Simulation summary

With DFT (LDA), we obtain for tetragonal HfZrIr2Co2Tl2 (P-4m2, No. 115) a calculated band gap of 0.0 eV. With GW (G₀W₀@r²SCAN), we obtain for orthorhombic Ba3ZrTi2O9 (barium zirconium titanium oxide) (Amm2, No. 38) (under an applied pressure of 6 GPa) a calculated smallest direct gap of 3.730 eV.